DFT results

compound; space group; system; theory; remark; result; experimental value
RuSn₁₄Te₁₃; R3̄, #148; -; PBEsol; -; magnetic moment per atom 0.00 Bohr magnetons per atom; -
Cl₄SSc₄Se₃; P2₁/m, #11; (102̄) facet; r²SCAN+D4; -; surface formation energy 0.15 J/m2; -
zinc titanium nitride; P3m1, #156; (112̄2) facet; r²SCAN+rVV10; -; surface formation energy 1.94 J/m2; -
C₄Hf₃U; C2/m, #12; -; r2SCAN; -; "density 12.86 g/cm³; energy relative to competing phases 29 meV/atom; cohesive energy E_c 7.73 eV atom⁻¹; electronic DOS g(E_F) 0.37 per eV per atom"; -
aluminum tantalate; P4̄2₁m, #113; (110) facet; r2SCAN; -; molecular H₂ adsorption energy (DFT, r2SCAN) -0.28 eV; -
LuMg₂O₆Sb; R3̄, #148; -; r2SCAN; -; "shear elastic modulus 90 GPa; Young's modulus E 225 GPa"; -
Ca₃GeS₄Y₂; C2/m, #12; -; r2SCAN; -; bulk elastic modulus 67 GPa; -
A-site-ordered perovskite Cu₃LaO₁₂V₄; -; -; r2SCAN; -; computed band gap 0.00 eV; -
InO₅Sr₄; I4, #79; -; r2SCAN; -; magnetic moment per atom 0.00 Bohr magnetons per atom; -
alpha-Li2IrO3; C2/m; (001) surface, slab: large; the study of adsorption in HSE06 (starting from r²SCAN's structures); -; HSE06 adsorption energy of CO -0.86 eV; -
lead pyrotantalate; Ima2, #46; (101) facet; r²SCAN+rVV10; -; surface formation energy 1.07 J/m2; -
Er2CdS4; Fd-3m; -; HSE06; 4f levels left out; computed band gap 2.10 eV; optical gap = 1.8 eV (spinel, approximate, optical absorption)